First-principles data

[HSE06 + Boltzmann transport with a constant relaxation time] Ti2GeC MAX phase, relaxed using the r2SCAN functional (remark: the same calculation in r2SCAN missed its lab check on Hall coefficients for a constant mean free path; a component's sign depends on the scattering that is assumed): low-field ordinary Hall constant at 295 K for a field applied along the a direction (positive if hole-like) = -3.42 ×10⁻¹⁰ m³/C, low-field ordinary Hall coefficient R_H at 295 K for B ∥ c = -0.939 ×10⁻¹⁰ m³/C, ordinary ⟨R_H⟩ (295 K, B → 0, orientation average) = -2.60 ×10⁻¹⁰ m³/C
[r2SCAN+SOC + Boltzmann transport with a constant mean free path] RbBi2 (space group Fd-3m), r2SCAN structure (remark: the same calculation in r2SCAN missed its lab check; without dispersion, so weakly bound layers or chains may lie too far apart): low-field ordinary Hall constant at 295 K (positive if hole-like) = -3.23 ×10⁻¹⁰ m³/C
[HSE06 + Boltzmann transport with a constant mean free path] orthorhombic La5Ni2Al3 (space group Cmcm), crystal structure from r²SCAN, cell edges b, c, a in order of increasing length (remark: the same calculation in r2SCAN missed its lab check; the mean Hall coefficient's sign depends on the scattering that is assumed): low-field ordinary Hall constant at 295 K for a field applied along the a direction (positive if hole-like) = 3.27 ×10⁻¹⁰ m³/C, ordinary R_H at 295 K (H ∥ b, low-field limit, negative if electron-like) = -1.27 ×10⁻¹⁰ m³/C, low-field ordinary Hall coefficient R_H at 295 K for B ∥ c = 7.75 ×10⁻¹⁰ m³/C, ordinary ⟨R_H⟩ (295 K, B → 0, orientation average) = 3.25 ×10⁻¹⁰ m³/C
[RPBE + Boltzmann transport with electron-phonon scattering] CsCl-type LaTl (space group Pm-3m) (remark: the same calculation in r2SCAN missed its lab check on Hall coefficients for a constant mean free path): low-field ordinary Hall constant at 295 K (positive if hole-like) = -9.66 ×10⁻¹⁰ m³/C, μ_Hall (T = 295 K, e-ph scattering only) = 19 cm2/V·s
[PBEsol + Boltzmann transport with a constant relaxation time] SrNi12B6 (space group R-3m), r2SCAN structure (remark: the same calculation in r2SCAN missed its lab check on Hall coefficients for a constant mean free path): low-field ordinary Hall constant at 295 K for a field applied along the a direction (positive if hole-like) = -1.31 ×10⁻¹⁰ m³/C, low-field ordinary Hall coefficient R_H at 295 K for B ∥ c = -0.588 ×10⁻¹⁰ m³/C, ordinary ⟨R_H⟩ (295 K, B → 0, orientation average) = -1.07 ×10⁻¹⁰ m³/C
[r2SCAN + Boltzmann transport with a constant mean free path] RbHg2 (space group Imma), r2SCAN structure, axes a < b < c (remark: this method missed its lab check; the bands' parts of the mean Hall coefficient nearly cancel, so unequal scattering could change even its sign): low-field ordinary Hall constant at 295 K for a field applied along the a direction (positive if hole-like) = -2.05 ×10⁻¹⁰ m³/C, ordinary R_H at 295 K (H ∥ b, low-field limit, negative if electron-like) = -5.30 ×10⁻¹⁰ m³/C, low-field ordinary Hall coefficient R_H at 295 K for B ∥ c = -1.60 ×10⁻¹⁰ m³/C, ordinary ⟨R_H⟩ (295 K, B → 0, orientation average) = -2.98 ×10⁻¹⁰ m³/C
[r2SCAN+SOC + Boltzmann transport with a constant mean free path] monoclinic PdBi (space group P21/c), r²SCAN meta-GGA geometry, axes labelled b, c, a from longest to shortest (remark: the same calculation in r2SCAN missed its lab check): ordinary ⟨R_H⟩ (295 K, B → 0, orientation average) = 1.30 ×10⁻¹⁰ m³/C
[PBEsol + Boltzmann transport with a constant mean free path] Zr5CSb3 (space group P63/mcm), r2SCAN structure (remark: the same calculation in r2SCAN missed its lab check): low-field ordinary Hall constant at 295 K for a field applied along the a direction (positive if hole-like) = -4.64 ×10⁻¹⁰ m³/C, low-field ordinary Hall coefficient R_H at 295 K for B ∥ c = -6.64 ×10⁻¹⁰ m³/C, ordinary ⟨R_H⟩ (295 K, B → 0, orientation average) = -5.30 ×10⁻¹⁰ m³/C
[r2SCAN + Boltzmann transport with a constant mean free path] orthorhombic Ba2Cd3Bi4 (space group Cmce), r²SCAN meta-GGA geometry, axes labelled b, c, a from longest to shortest (remark: this method missed its lab check; without dispersion, so weakly bound layers or chains may lie too far apart; the mean Hall coefficient's sign depends on the scattering that is assumed; may not be converged; so anisotropic that a polycrystal's value can lie far from the mean): low-field ordinary Hall constant at 295 K for a field applied along the a direction (positive if hole-like) = 30.8 ×10⁻¹⁰ m³/C, ordinary R_H at 295 K (H ∥ b, low-field limit, negative if electron-like) = 7.87 ×10⁻¹⁰ m³/C, low-field ordinary Hall coefficient R_H at 295 K for B ∥ c = 7.26 ×10⁻¹⁰ m³/C, ordinary ⟨R_H⟩ (295 K, B → 0, orientation average) = 15.3 ×10⁻¹⁰ m³/C
[HSE06 + Boltzmann transport with a constant mean free path] hexagonal SrAu5 (space group P6/mmm), relaxed using the r2SCAN functional (remark: the same calculation in r2SCAN missed its lab check): low-field ordinary Hall constant at 295 K for a field applied along the a direction (positive if hole-like) = -2.35 ×10⁻¹⁰ m³/C, low-field ordinary Hall coefficient R_H at 295 K for B ∥ c = -4.62 ×10⁻¹⁰ m³/C, ordinary ⟨R_H⟩ (295 K, B → 0, orientation average) = -3.11 ×10⁻¹⁰ m³/C
[LAK + Boltzmann transport with a constant mean free path] tetragonal BaPdGe3 (space group I4mm), relaxed using the r2SCAN functional (remark: the same calculation in r2SCAN missed its lab check; the mean Hall coefficient's sign depends on the scattering that is assumed): low-field ordinary Hall constant at 295 K for a field applied along the a direction (positive if hole-like) = -1.26 ×10⁻¹⁰ m³/C, low-field ordinary Hall coefficient R_H at 295 K for B ∥ c = 1.31 ×10⁻¹⁰ m³/C, ordinary ⟨R_H⟩ (295 K, B → 0, orientation average) = -0.405 ×10⁻¹⁰ m³/C
[LAK + Boltzmann transport with a constant relaxation time] orthorhombic TiNiGe (space group Pnma), after r2SCAN structural relaxation, unit cell with b < a < c (remark: the same calculation in r2SCAN missed its lab check on Hall coefficients for a constant mean free path; so anisotropic that a polycrystal's value can lie far from the mean): low-field ordinary Hall constant at 295 K for a field applied along the a direction (positive if hole-like) = -163 ×10⁻¹⁰ m³/C, ordinary R_H at 295 K (H ∥ b, low-field limit, negative if electron-like) = 50.6 ×10⁻¹⁰ m³/C, low-field ordinary Hall coefficient R_H at 295 K for B ∥ c = 44.4 ×10⁻¹⁰ m³/C, ordinary ⟨R_H⟩ (295 K, B → 0, orientation average) = -22.6 ×10⁻¹⁰ m³/C
[LAK + Boltzmann transport with a constant mean free path] rhombohedral Cs4Au7Sn2 (space group R-3m), relaxed using the r2SCAN functional (remark: the same calculation in r2SCAN missed its lab check; a component's sign depends on the scattering that is assumed): low-field ordinary Hall constant at 295 K for a field applied along the a direction (positive if hole-like) = 0.522 ×10⁻¹⁰ m³/C, low-field ordinary Hall coefficient R_H at 295 K for B ∥ c = -34.6 ×10⁻¹⁰ m³/C, ordinary ⟨R_H⟩ (295 K, B → 0, orientation average) = -11.2 ×10⁻¹⁰ m³/C
[LAK + Boltzmann transport with a constant mean free path] La2Pd2In (space group P4/mbm), r2SCAN structure (remark: the same calculation in r2SCAN missed its lab check; the mean Hall coefficient's sign depends on the scattering that is assumed): low-field ordinary Hall constant at 295 K for a field applied along the a direction (positive if hole-like) = 0.796 ×10⁻¹⁰ m³/C, low-field ordinary Hall coefficient R_H at 295 K for B ∥ c = 2.25 ×10⁻¹⁰ m³/C, ordinary ⟨R_H⟩ (295 K, B → 0, orientation average) = 1.28 ×10⁻¹⁰ m³/C
[PBEsol + Boltzmann transport with a constant mean free path] L11 PtCu, relaxed using the r2SCAN functional (remark: the same calculation in r2SCAN missed its lab check; the mean Hall coefficient's sign depends on the scattering that is assumed; so anisotropic that a polycrystal's value can lie far from the mean): low-field ordinary Hall constant at 295 K for a field applied along the a direction (positive if hole-like) = -0.451 ×10⁻¹⁰ m³/C, low-field ordinary Hall coefficient R_H at 295 K for B ∥ c = 0.611 ×10⁻¹⁰ m³/C, ordinary ⟨R_H⟩ (295 K, B → 0, orientation average) = -0.097 ×10⁻¹⁰ m³/C
[HSE06 + Boltzmann transport with a constant mean free path] orthorhombic La2Au (space group Pnma), after r2SCAN structural relaxation, unit cell with b < a < c (remark: the same calculation in r2SCAN missed its lab check; a component's sign depends on the scattering that is assumed; so anisotropic that a polycrystal's value can lie far from the mean): low-field ordinary Hall constant at 295 K for a field applied along the a direction (positive if hole-like) = 1.66 ×10⁻¹⁰ m³/C, ordinary R_H at 295 K (H ∥ b, low-field limit, negative if electron-like) = 7.14 ×10⁻¹⁰ m³/C, low-field ordinary Hall coefficient R_H at 295 K for B ∥ c = -0.194 ×10⁻¹⁰ m³/C, ordinary ⟨R_H⟩ (295 K, B → 0, orientation average) = 2.87 ×10⁻¹⁰ m³/C
[r2SCAN + Boltzmann transport with a constant mean free path] orthorhombic LaAl (space group Cmcm), DFT structure at the r2SCAN level, a axis longest and c shortest (remark: this method missed its lab check; the bands' parts of the mean Hall coefficient nearly cancel, so unequal scattering could change even its sign; so anisotropic that a polycrystal's value can lie far from the mean): low-field ordinary Hall constant at 295 K for a field applied along the a direction (positive if hole-like) = -11.8 ×10⁻¹⁰ m³/C, ordinary R_H at 295 K (H ∥ b, low-field limit, negative if electron-like) = 14.0 ×10⁻¹⁰ m³/C, low-field ordinary Hall coefficient R_H at 295 K for B ∥ c = -14.4 ×10⁻¹⁰ m³/C, ordinary ⟨R_H⟩ (295 K, B → 0, orientation average) = -4.05 ×10⁻¹⁰ m³/C
[r2SCAN + Boltzmann transport with a constant mean free path] Ta2Be17 (space group R-3m), r2SCAN structure (remark: this method missed its lab check): low-field ordinary Hall constant at 295 K for a field applied along the a direction (positive if hole-like) = 3.98 ×10⁻¹⁰ m³/C, low-field ordinary Hall coefficient R_H at 295 K for B ∥ c = 0.709 ×10⁻¹⁰ m³/C, ordinary ⟨R_H⟩ (295 K, B → 0, orientation average) = 2.89 ×10⁻¹⁰ m³/C
[PBEsol + Boltzmann transport with a constant mean free path] orthorhombic BaPdSb2 (space group Cmcm), r²SCAN meta-GGA geometry, axes labelled b, c, a from longest to shortest (remark: the same calculation in r2SCAN missed its lab check; without dispersion, so weakly bound layers or chains may lie too far apart; so anisotropic that a polycrystal's value can lie far from the mean): low-field ordinary Hall constant at 295 K for a field applied along the a direction (positive if hole-like) = -6.60 ×10⁻¹⁰ m³/C, ordinary R_H at 295 K (H ∥ b, low-field limit, negative if electron-like) = 3.25 ×10⁻¹⁰ m³/C, low-field ordinary Hall coefficient R_H at 295 K for B ∥ c = 21.1 ×10⁻¹⁰ m³/C, ordinary ⟨R_H⟩ (295 K, B → 0, orientation average) = 5.92 ×10⁻¹⁰ m³/C
[HSE06 + Boltzmann transport with a constant mean free path] HfP2 (space group Pnma), r2SCAN structure, axes b < a < c (remark: the same calculation in r2SCAN missed its lab check; the mean Hall coefficient's sign depends on the scattering that is assumed; so anisotropic that a polycrystal's value can lie far from the mean): low-field ordinary Hall constant at 295 K for a field applied along the a direction (positive if hole-like) = 35.4 ×10⁻¹⁰ m³/C, ordinary R_H at 295 K (H ∥ b, low-field limit, negative if electron-like) = -29.0 ×10⁻¹⁰ m³/C, low-field ordinary Hall coefficient R_H at 295 K for B ∥ c = 11.8 ×10⁻¹⁰ m³/C, ordinary ⟨R_H⟩ (295 K, B → 0, orientation average) = 6.08 ×10⁻¹⁰ m³/C
[r2SCAN+SOC + Boltzmann transport with a constant relaxation time] 1T'-TaTe2 (space group C2/m), r2SCAN structure, axes b < c < a (remark: the same calculation in r2SCAN missed its lab check on Hall coefficients for a constant mean free path; without dispersion, so weakly bound layers or chains may lie too far apart; so anisotropic that a polycrystal's value can lie far from the mean): ordinary ⟨R_H⟩ (295 K, B → 0, orientation average) = 6.03 ×10⁻¹⁰ m³/C
[HSE06 + Boltzmann transport with a constant relaxation time] orthorhombic TaRhGe (space group Pnma), after r2SCAN structural relaxation, unit cell with b < a < c (remark: the same calculation in r2SCAN missed its lab check on Hall coefficients for a constant mean free path; the mean Hall coefficient's sign depends on the scattering that is assumed): low-field ordinary Hall constant at 295 K for a field applied along the a direction (positive if hole-like) = -17.8 ×10⁻¹⁰ m³/C, ordinary R_H at 295 K (H ∥ b, low-field limit, negative if electron-like) = -2.89 ×10⁻¹⁰ m³/C, low-field ordinary Hall coefficient R_H at 295 K for B ∥ c = -42.8 ×10⁻¹⁰ m³/C, ordinary ⟨R_H⟩ (295 K, B → 0, orientation average) = -21.2 ×10⁻¹⁰ m³/C
[r2SCAN+SOC + Boltzmann transport with a constant relaxation time] Sc5Ge3 (space group P63/mcm), r2SCAN structure (remark: the same calculation in r2SCAN missed its lab check on Hall coefficients for a constant mean free path): low-field ordinary Hall constant at 295 K for a field applied along the a direction (positive if hole-like) = -5.34 ×10⁻¹⁰ m³/C, low-field ordinary Hall coefficient R_H at 295 K for B ∥ c = -1.49 ×10⁻¹⁰ m³/C, ordinary ⟨R_H⟩ (295 K, B → 0, orientation average) = -4.06 ×10⁻¹⁰ m³/C
[LAK + Boltzmann transport with a constant mean free path] Mg3FeAl9Si5 (space group P-62m), r2SCAN structure (remark: the same calculation in r2SCAN missed its lab check): low-field ordinary Hall constant at 295 K for a field applied along the a direction (positive if hole-like) = 4.02 ×10⁻¹⁰ m³/C, low-field ordinary Hall coefficient R_H at 295 K for B ∥ c = -6.24 ×10⁻¹⁰ m³/C, ordinary ⟨R_H⟩ (295 K, B → 0, orientation average) = 0.601 ×10⁻¹⁰ m³/C
[r2SCAN+SOC + Boltzmann transport with a constant mean free path] tetragonal CaGa4 (space group I4/mmm), relaxed using the r2SCAN functional (remark: the same calculation in r2SCAN missed its lab check; so anisotropic that a polycrystal's value can lie far from the mean): low-field ordinary Hall constant at 295 K for a field applied along the a direction (positive if hole-like) = 4.25 ×10⁻¹⁰ m³/C, low-field ordinary Hall coefficient R_H at 295 K for B ∥ c = 7.87 ×10⁻¹⁰ m³/C, ordinary ⟨R_H⟩ (295 K, B → 0, orientation average) = 5.46 ×10⁻¹⁰ m³/C
[PBEsol + Boltzmann transport with a constant mean free path] tetragonal YRu2P2 (space group I4/mmm), relaxed using the r2SCAN functional (remark: the same calculation in r2SCAN missed its lab check): low-field ordinary Hall constant at 295 K for a field applied along the a direction (positive if hole-like) = 4.81 ×10⁻¹⁰ m³/C, low-field ordinary Hall coefficient R_H at 295 K for B ∥ c = 2.44 ×10⁻¹⁰ m³/C, ordinary ⟨R_H⟩ (295 K, B → 0, orientation average) = 4.02 ×10⁻¹⁰ m³/C
[HSE06 + Boltzmann transport with a constant mean free path] orthorhombic Sr3In11 (space group Immm), crystal structure from r²SCAN, cell edges a, b, c in order of increasing length (remark: the same calculation in r2SCAN missed its lab check; a component's sign depends on the scattering that is assumed): low-field ordinary Hall constant at 295 K for a field applied along the a direction (positive if hole-like) = 1.96 ×10⁻¹⁰ m³/C, ordinary R_H at 295 K (H ∥ b, low-field limit, negative if electron-like) = 3.44 ×10⁻¹⁰ m³/C, low-field ordinary Hall coefficient R_H at 295 K for B ∥ c = -3.30 ×10⁻¹⁰ m³/C, ordinary ⟨R_H⟩ (295 K, B → 0, orientation average) = 0.696 ×10⁻¹⁰ m³/C
[HSE06 + Boltzmann transport with a constant mean free path] hexagonal PbNbS2 (space group P63/mmc), relaxed using the r2SCAN functional (remark: the same calculation in r2SCAN missed its lab check; so anisotropic that a polycrystal's value can lie far from the mean): low-field ordinary Hall constant at 295 K for a field applied along the a direction (positive if hole-like) = 11.7 ×10⁻¹⁰ m³/C, low-field ordinary Hall coefficient R_H at 295 K for B ∥ c = 7.40 ×10⁻¹⁰ m³/C, ordinary ⟨R_H⟩ (295 K, B → 0, orientation average) = 10.3 ×10⁻¹⁰ m³/C
[LAK + Boltzmann transport with a constant mean free path] hexagonal Hf5ZnSb3 (space group P63/mcm), relaxed using the r2SCAN functional (remark: the same calculation in r2SCAN missed its lab check): low-field ordinary Hall constant at 295 K for a field applied along the a direction (positive if hole-like) = 6.07 ×10⁻¹⁰ m³/C, low-field ordinary Hall coefficient R_H at 295 K for B ∥ c = -11.6 ×10⁻¹⁰ m³/C, ordinary ⟨R_H⟩ (295 K, B → 0, orientation average) = 0.165 ×10⁻¹⁰ m³/C
[HSE06 + Boltzmann transport with a constant relaxation time] orthorhombic LiSr2Ge3 (space group Pnnm), DFT-r2SCAN optimised structure, c_0 < a_0 < b_0 (remark: the same calculation in r2SCAN missed its lab check on Hall coefficients for a constant mean free path; so anisotropic that a polycrystal's value can lie far from the mean; numerically unsure, as it hardly conducts in one direction): low-field ordinary Hall constant at 295 K for a field applied along the a direction (positive if hole-like) = 8.20 ×10⁻¹⁰ m³/C, ordinary R_H at 295 K (H ∥ b, low-field limit, negative if electron-like) = 15.7 ×10⁻¹⁰ m³/C, low-field ordinary Hall coefficient R_H at 295 K for B ∥ c = 25.7 ×10⁻¹⁰ m³/C, ordinary ⟨R_H⟩ (295 K, B → 0, orientation average) = 16.5 ×10⁻¹⁰ m³/C
[r2SCAN + Boltzmann transport with a constant mean free path] tetragonal LaNi2Ge2 (space group I4/mmm), relaxed using the r2SCAN functional (remark: this method missed its lab check): low-field ordinary Hall constant at 295 K for a field applied along the a direction (positive if hole-like) = 2.26 ×10⁻¹⁰ m³/C, low-field ordinary Hall coefficient R_H at 295 K for B ∥ c = -0.284 ×10⁻¹⁰ m³/C, ordinary ⟨R_H⟩ (295 K, B → 0, orientation average) = 1.41 ×10⁻¹⁰ m³/C
[r2SCAN + Boltzmann transport with electron-phonon scattering] D019 MoRh3 (space group P63/mmc) (remark: this method missed its lab check on Hall coefficients for a constant mean free path): low-field ordinary Hall constant at 295 K for a field applied along the a direction (positive if hole-like) = 4.30 ×10⁻¹⁰ m³/C, low-field ordinary Hall coefficient R_H at 295 K for B ∥ c = 7.59 ×10⁻¹⁰ m³/C, ordinary ⟨R_H⟩ (295 K, B → 0, orientation average) = 5.40 ×10⁻¹⁰ m³/C, phonon-limited Hall mobility at 295 K from direction-averaged transport coefficients = 28 cm2/V·s